Simulation summary

Formula, Symmetry, Case, Functional, Result, expt.
PbGa2O4, Ama2, -, DFT (r2SCAN), density 6.43 g/cm³; energy above competing phases 1 meV/atom; cohesive energy 4.68 eV/atom, -
Mn3GeC, Pm-3m, -, DFT (r2SCAN), density 6.47 g/cm³; energy above competing phases 52 meV/atom; cohesive energy 4.33 eV/atom; states at Fermi level 0.66 per eV per atom, -
TaMoN, P4/nmm, -, r2SCAN+rVV10, density 13.14 g/cm³; energy above competing phases 12 meV/atom; cohesive energy 7.32 eV/atom; states at Fermi level 0.23 per eV per atom, -
MnCo7, Fm-3m, -, DFT (r2SCAN), density 8.70 g/cm³; energy above competing phases 58 meV/atom; cohesive energy 4.54 eV/atom; states at Fermi level 0.69 per eV per atom, -
TlU3O9, P6/mmm, -, DFT (r2SCAN), density 7.61 g/cm³; energy above competing phases 43 meV/atom; cohesive energy 6.43 eV/atom; states at Fermi level 0.93 per eV per atom, -
Mg5Ag4, P6_3/mcm, -, DFT (r2SCAN), density 5.45 g/cm³; energy above competing phases 37 meV/atom; cohesive energy 2.38 eV/atom; states at Fermi level 0.23 per eV per atom, -
BiInTe, P-3m1, -, r2SCAN+rVV10, density 6.85 g/cm³; energy above competing phases 37 meV/atom; cohesive energy 2.83 eV/atom; states at Fermi level 0.04 per eV per atom, -
Rb2Sr(SeO3)2, R-3m, -, r2SCAN+rVV10, density 4.21 g/cm³; energy above competing phases 11 meV/atom; cohesive energy 4.21 eV/atom, -
HfZr4N4, I4/m, -, r2SCAN+rVV10, density 8.35 g/cm³; energy above competing phases 28 meV/atom; cohesive energy 7.35 eV/atom; states at Fermi level 0.45 per eV per atom, -
TaW3, Immm, -, DFT (r2SCAN), density 18.62 g/cm³; energy above competing phases 5 meV/atom; cohesive energy 8.06 eV/atom; states at Fermi level 0.34 per eV per atom, -
MgNiMnO4, P4_122, -, r2SCAN+U, density 4.69 g/cm³; energy above competing phases -5 meV/atom, -
CaNiSi2, Cmcm, -, DFT (r2SCAN), density 3.86 g/cm³; energy above competing phases -12 meV/atom; cohesive energy 4.63 eV/atom; states at Fermi level 0.39 per eV per atom, -
rhombohedral Hg, -, spin polarization neglected, r2SCAN+rVV10, density 13.37 g/cm³; cohesive energy 0.74 eV/atom; states at Fermi level 0.293 per eV per atom, "Hg (solid, R-3m): density = 14.17 g/cm³ (solid at melting point), cohesive energy = 0.694 eV per atom"
Ti2GeO6, P-31m, -, DFT (r2SCAN), density 5.00 g/cm³; energy above competing phases 135 meV/atom; cohesive energy 6.05 eV/atom, -
KSbSe2, P-1, -, r2SCAN+rVV10, density 4.38 g/cm³; energy above competing phases -19 meV/atom; cohesive energy 3.09 eV/atom, -
YFeAl4, P2_1/m, -, DFT (r2SCAN), density 4.02 g/cm³; energy above competing phases 98 meV/atom; cohesive energy 4.20 eV/atom; states at Fermi level 0.33 per eV per atom, -
Bi2O2(SO4), C2/c, -, DFT (r2SCAN), density 7.68 g/cm³; energy above competing phases -44 meV/atom; cohesive energy 4.21 eV/atom, -
LaZnTl, P6_3/mmc, -, DFT (r2SCAN), density 8.63 g/cm³; energy above competing phases 45 meV/atom; cohesive energy 2.95 eV/atom; states at Fermi level 0.31 per eV per atom, -
ZrFeP, Pnma, -, DFT (r2SCAN), density 6.77 g/cm³; energy above competing phases 22 meV/atom; cohesive energy 5.60 eV/atom; states at Fermi level 0.41 per eV per atom, -
FeCo4, I4/m, -, DFT (r2SCAN), density 8.80 g/cm³; energy above competing phases 84 meV/atom; cohesive energy 4.72 eV/atom; states at Fermi level 0.68 per eV per atom, -
Ni7VS16, R-3, -, DFT (r2SCAN), density 4.34 g/cm³; energy above competing phases 10 meV/atom; cohesive energy 4.02 eV/atom, -
GaSb2Te2Cl4, P-1, -, r2SCAN+rVV10, density 4.28 g/cm³; energy above competing phases -22 meV/atom; cohesive energy 2.94 eV/atom, -
MgTa2O6, Pbcn, -, DFT (r2SCAN), density 7.84 g/cm³; energy above competing phases -47 meV/atom; cohesive energy 6.99 eV/atom, -
Zr4PS5, C2/m, -, DFT (r2SCAN), density 4.36 g/cm³; energy above competing phases 25 meV/atom; cohesive energy 5.85 eV/atom; states at Fermi level 0.39 per eV per atom, -